DFT results

Formula	System	Theory	Remark	Specific resistance added to the clean boundary's [fΩ m²]	Specific resistance [fΩ m²]	Mean electron reflection probability [%]	Landauer conductance per area [×10¹⁵ S/m²]
Cl at the Σ5 (310)[001] symmetric tilt grain boundary in bcc W	substituting for W, 6.3 solute atoms per nm²	r2SCAN + Landauer transport	this method missed its lab check on pure metals' clean boundaries; the solute changed the boundary's structure; may not be converged	1.12	2.25	66.2	0.2941
P impurity at the fcc Ir Σ9 (114)[1-10] symmetric tilt GB	substituting for Ir, 3.19 solute atoms per nm²	r2SCAN + Landauer transport	this method missed its lab check on pure metals' clean boundaries; a lower structure may exist; may not be converged	0.182	0.732	60.0	0.8200
θ-CuAl2 (211) twin boundary with Sn replacing Cu	1.36 solute atoms per nm²	LAK + Landauer transport	the same calculation in r2SCAN missed its lab check on pure metals' clean boundaries; may include another fault beside the boundary; a lower, rearranged form isn't counted; may not be converged	0.028	0.976	47.6	0.4881
Σ9(221)[1-10] STGB in CsCl-type NiAl with Co substituted for Al	1.35 solute atoms per nm²	PBEsol + Landauer transport	the same calculation in r2SCAN missed its lab check on pure metals' clean boundaries; a lower structure may exist; what a magnetic solute adds depends strongly on the functional; may not be converged	0.090	1.15	55.0	0.4784
RuAl (CsCl structure) Σ3 (111)[1-10] STGB containing W substituted for Al	1.62 solute atoms per nm²	r2SCAN + Landauer transport	this method missed its lab check on pure metals' clean boundaries; the solute hardly binds there; the solute's site lies off the boundary plane; may not be converged	-0.090	1.42	66.3	0.4677
tungsten at a Σ5 (001) twist grain boundary in face-centered cubic rhodium	substituting for Rh, 2.77 solute atoms per nm²	LAK + Landauer transport	the same calculation in r2SCAN missed its lab check on pure metals' clean boundaries; the solute changed the boundary's structure; may not be converged	0.099	0.474	53.2	1.122